First-principles data

hybrid DFT (HSE06) gives Zn5Au2Ir (space group I4/mmm, No. 139) a calculated band gap E_g of 0.0 eV.